First-principles data

monoclinic Ni5O8(100) surface [C2/m, No. 12], 4.5-Å-thick slab by r2SCAN+rVV10 (remark: not the ground state) -> total magnetic moment per atom 0.31 μB per atom
monoclinic VSnS4 [P2/c, No. 13], 2D form, 2-layer stack by r2SCAN+D3(BJ) -> total magnetic moment per atom 0.17 μB per atom
orthorhombic Co4PtNi [Pmm2, No. 25] by HSE -> total magnetic moment per atom 1.52 μB per atom
Sc5CoNi4 [P4/mmm], (110) surface, 8.8 Å film by GGA-PBEsol -> total magnetic moment per atom 0.00 μB per atom
monoclinic IrCo2(001) surface [C2/m, No. 12], 5.8-Å-thick slab by GGA-PBEsol -> total magnetic moment per atom 1.31 μB per atom
tetragonal ErAgTe2 [P-42_1m, No. 113] by PBEsol+D3(BJ)+U+SOC -> total magnetic moment per atom 0.72 μB per atom
monoclinic VMoS3Se [Cm, No. 8] by r2SCAN+D3(BJ) -> total magnetic moment per atom 0.15 μB per atom
rhombohedral Fe6ZrGe4(0001) surface [R-3m, No. 166], 19.7-Å-thick slab by GGA-PBEsol (remark: not the ground state) -> total magnetic moment per atom 1.01 μB per atom
BaCoO3 [Cmcm], (100) surface, 5.7 Å film by r²SCAN -> total magnetic moment per atom 0.60 μB per atom
Fe4PdNi7 [P-1], (001) surface, 6.1 Å film by GGA-PBEsol -> total magnetic moment per atom 1.40 μB per atom
monoclinic CaMn2Bi2(010) surface [P2_1/m, No. 11], 4.0-Å-thick slab by HSE (remark: not the ground state) -> total magnetic moment per atom 1.99 μB per atom
Sr2UAg2S5 [C2/m] by r²SCAN -> total magnetic moment per atom 0.20 μB per atom
monoclinic SrCuMnTe3(010) surface [P2_1/m, No. 11], 4.1-Å-thick slab by GGA-PBEsol -> total magnetic moment per atom 0.67 μB per atom
Rh5Co [P-3m1] by GGA-PBEsol -> total magnetic moment per atom 0.31 μB per atom
tetragonal Fe3CoNi(110) surface [P4mm, No. 99], 6.9-Å-thick slab by HSE -> total magnetic moment per atom 2.37 μB per atom
tetragonal Hf4Fe(100) surface [I4/m, No. 87], 11.5-Å-thick slab by HISS -> total magnetic moment per atom 0.11 μB per atom